(110)-oriented tetragonal W5RuPt4 surface in P4/mmm, tetragonal, 7.7 Å thick; r2SCAN; density of states within about 0.2 eV of the Fermi level 0.732 states/eV per atom
(100)-oriented orthorhombic RhAsTe surface in Pca2_1, orthorhombic, 9.2 Å thick; HSE06; mean distance to the nearest neighbour 2.460 Å; distance between the film's outermost nuclei 7.673 Å; shortest distance between two atoms 2.366 Å
monoclinic InGa2Al5P8 in Pm, monoclinic, neutral vacancy on the P sublattice (site 6 of 8), 32-atom host supercell; r2SCAN; mean outward shift of the defect site's first shell of neighbours -0.137 Å; largest shift of a host atom 0.309 Å
Cu3Au-type Pt3In; r2SCAN; density of states within about 0.4 eV of the Fermi level 0.677 states/eV per atom